Calculations on Y migration by the vacancy mechanism in RuSi [Pm-3m] (on Ru's site, paired with a vacancy of Ru) with r2SCAN meta-GGA (remark: not checked against measurements; an upper bound; activation energies built on it missed their lab check) yield a migration barrier (in all three dimensions) of 3.27 eV and a top of the highest hop in which the guest moves (above the lowest guest-vacancy pair) of 2.02 eV.
Calculations on a Ga atom (bonded to 5 O; 2.68 Å from the defect) at interstitial H (charge -1; as a hydroxyl; nearest metals Zn at 2.4 Å, In at 2.5 Å, In at 2.5 Å, Ga at 2.7 Å and Ga at 2.7 Å) in amorphous In-Ga-Zn oxide (In:Ga:Zn = 2:3:1) with HSE06 on r2SCAN geometries (remark: such values missed their lab check; a learned potential made the glass; metals trap two of the electrons, and in HSE06 such forms are almost never as stable as charge +1) yield a quadrupole coupling C_Q of ⁷¹Ga of 20.3 MHz.
With rev-vdW-DF2, we obtain for an ordered monolayer of the phosphonic acid C6H7O3P (R-PO(OH)2 → RPO3H* + ½ H2, R = phenyl) on bare θ-TaN(0001), Ta termination (surface density 3.36 molecules per nm², 1 in each cell) (remark: not checked against measurements; the uncoated surface has a lower, rebuilt form; a packing that reacted further is lower, so the layer may not last) a reaction energy per molecule (from the uncoated surface and the gas, negative if favourable) of -3.22 eV and a reaction energy per area (from the uncoated surface and the gas, negative if favourable) of -10.8 eV/nm².
Calculations on the reaction O-WF5* + tBuOH → O-WF4(OtBu)* + HF (co-reactant's ligand exchange; following O-H* + WF6 → O-WF5* + HF; the grafted W is bonded to one O of the surface) on low-cristobalite SiO₂(101) carrying 4.9 single (Q³) SiOH groups per 100 Å² (1.63 nm² surface cell) with transition-state theory on r2SCAN+rVV10 (remark: this method missed its lab check on barriers; a higher saddle may lie on the way) yield a log10 of the rate constant of crossing the barrier in s⁻¹ (from the adsorbed state, 100 °C) of -0.9, a log10 of the rate constant of crossing the barrier in s⁻¹ (from the adsorbed state, 200 °C) of 1.8, a log10 of the rate constant of crossing the barrier in s⁻¹ (from the adsorbed state, 300 °C) of 3.6 and a log10 of the rate constant of crossing the barrier in s⁻¹ (from the adsorbed state, 400 °C) of 4.8.
Calculations on O diffusion in bulk Ru with r2SCAN+rVV10 (remark: the same calculation in r2SCAN missed its lab check) yield an energy of the substitutional O above the most stable state of O there of 0.34 eV and an energy of the interstitial O above the most stable state of O there of 0.00 eV.
With one-shot HSE06 on r2SCAN+rVV10 orbitals and geometries, we obtain for a free-standing ZrO₂ slab (parent phase: tetragonal P42/nmc, orientation: (100), cation layers: 8) (orientation given for a 3.6 × 3.6 × 5.2 Å bulk cell, excess oxygen bound as peroxide, 3 O per 37 Å² cell on each surface) (remark: this method missed its lab check; it may have no barrier to the lower form; only metastable; the k-mesh can miss a band edge) an ionisation energy (from the bulk band edge, face with the higher vacuum level) of 9.66 eV and an ionisation energy (from the bulk band edge, face with the lower vacuum level) of 9.26 eV.
With rev-vdW-DF2, we obtain for an ordered monolayer of the alcohol C12H26O (R-OH → RO* + H*, R = dodecyl, H* on a surface anion) on bare rutile GeO₂(110) (surface density 3.74 molecules per nm², 2 in each cell) (remark: sensitive to the slab's thickness; protons moved, so the layer isn't quite the equation's product) a number of gauche bonds in the tails of 0 per cell, a mean number of bonds to the surface of 1 per molecule and a mean bond length from the molecule's O to the surface's Ge of 1.98 Å.
With LAK on r2SCAN geometries, we obtain for a Zn atom (bonded to 4 O at 1.87 to 2.19 Å) in amorphous In-Zn-O with In:Zn = 2:1 (quenched, defect-free, sample ID 3) (remark: such values missed their lab check; a learned potential made the glass) a quadrupole coupling C_Q of ⁶⁷Zn of 35.6 MHz.
With HSE06 + transition-state theory with a kT/h prefactor, we obtain for V_O near the GeO₂/Ge(001) interface (1.9 Å into the amorphous GeO2 from interface 1, total charge 0, reaction: Ge-Ge + H2O → Ge-OH + H-Ge) (remark: one path at one site in one model; may include a change elsewhere in the stack; more than one step, with one saddle converged; the products have a lower arrangement; not checked against measurements) a log10 of the zero-point-corrected reverse rate per second (at 125 °C) of -0.7 and a log10 of the zero-point-corrected reverse rate per second (at 400 °C) of 5.1.
Calculations on Hf-site La next to O-site C in orthorhombic hafnium(IV) oxide [No. 29] (most stable geometry for each charge state) with HSE06 hybrid DFT (remark: not checked against measurements) yield a change in formation energy at a hydrostatic volume change of -1.5% (charge +1, Fermi level at the valence band top) of 351 meV, a change in formation energy at a hydrostatic volume change of +1.5% (charge +1, Fermi level at the valence band top) of -357 meV, a change in formation energy at -2% biaxial strain in the (001) plane (charge +1, Fermi level at the valence band top) of 847 meV, a change in formation energy at +2% biaxial strain in the (001) plane (charge +1, Fermi level at the valence band top) of -849 meV, a change in formation energy at -1% strain under uniaxial stress along [100] (charge +1, Fermi level at the valence band top) of 264 meV and a change in formation energy at +1% strain under uniaxial stress along [100] (charge +1, Fermi level at the valence band top) of -267 meV.
Calculations on INT2 for Si–Ge cleavage by HF in the SiGe cluster model SiF₃-Ge(GeH₃)₃ in aqueous solution (3 further explicit waters, etchant at 1 mol/L, associative path; at this point: with the bond broken and a new group on the center) with B3LYP-D4/C-PCM yield a Si-Ge distance (bond to the leaving group) of 4.154 Å.
With optB88-vdW//rev-vdW-DF2, we obtain for the reaction Hf(CH3O)(MeCp)2N* + H* → Hf(MeCp)2N* + CH3OH* on Hf/N-terminated HfN(100) (remark: this method puts whole depositions too far uphill; an adsorbate's ring lies on the surface, and has nearly left its metal) a reaction energy (each species adsorbed separately) of 1.74 eV.
Calculations on atomic F adsorbed on Al-terminated γ-TiAl(110) precovered with 17.5 Al per nm² (1.37 nm² surface supercell) with rev-vdW-DF2 yield a net Bader charge on the adsorbate of -0.99 e, a work function change on adsorption of -0.04 eV and a highest harmonic wavenumber of the adsorbate of 315 cm-1.
With r2SCAN meta-GGA, we obtain for w-ZnS:Mg with Mg at 41.7% of cation sites (zero stress, one Zn₂₈Mg₂₀S₄₈ SQS supercell, coherent switching path through the planar layered-hexagonal structure) a spontaneous polarization (half the charge switched along c) of 59.9 μC/cm².
With B2GP-PLYP-D3(BJ)//ωB97X-D3(BJ), we obtain for gaseous Nb(SiMe3)Cl4 (name: tetrachloro(trimethylsilyl)niobium) (remark: not checked against measurements) a vertical ionization energy of 8.72 eV, an adiabatic ionization energy (the cation is rearranged) of 6.85 eV, a vertical electron affinity of 2.03 eV, an adiabatic electron affinity of 2.53 eV and an anion vertical detachment energy of 2.91 eV.
With HSE06 hybrid DFT, we obtain for Li on Al's site next to O on N's site in wurtzite AlN [P63mc] (charge 0, spin 1/2, about Cs symmetry, nucleus: N with 4 Al at 1.89 to 1.91 Å, 2.89 Å from the atom with the most spin, mean of 2 alike) an isotropic ¹⁴N hyperfine coupling a of 3.45 MHz, an axial ¹⁴N hyperfine coupling b (A∥ = a + 2b) of 2.53 MHz, a quadrupole coupling eQVzz/h of ¹⁴N of 0.22 MHz, a field-gradient asymmetry η of 0.40, a net spin on the atom (in its Voronoi cell) of 0.043 electrons and a net s spin on the atom (in its PAW sphere) of 0.002 electrons.